Crystal  Symmetry  Theory  Average volume per atom [Å³/atom]
orthorhombic Sc2Zr3IrPt2  Cmcm, #63  r2SCAN  19.6